First-principles data

Task: estimate the HSE06//r²SCAN+rVV10 result for Ge(100)-(2×1), with one H on each dimer atom, after replacing 4.7 H per nm² by Br (1.28 nm² cell) (remark: r2SCAN+rVV10 missed its lab check on level shifts).
Answer: shift of the vacuum level from the unmodified surface, relative to the potential deep in the slab 1.17 eV